First-principles data

With HSE06, with r2SCAN's spin-orbit correction, we obtain for ZIS (ZnIn2S4) [R3m] a calculated band gap in the photodiode of 1.07 eV.